{"compound": "ScNi₂B₂", "space_group": "C2/c, no. 15", "method": "r2SCAN meta-GGA", "D(EF) [per eV per atom]": 0.53}
{"compound": "LaAg4Al2", "space_group": "I4/mmm", "method": "r2SCAN meta-GGA", "D(EF) [per eV per atom]": 0.40}
{"compound": "ZrPtAu", "space_group": "Cmcm, no. 63", "method": "r2SCAN meta-GGA", "D(EF) [per eV per atom]": 0.33}
{"compound": "Ba₃Ag₂Ga₄", "space_group": "C2/m, no. 12", "method": "r2SCAN meta-GGA", "D(EF) [per eV per atom]": 0.55}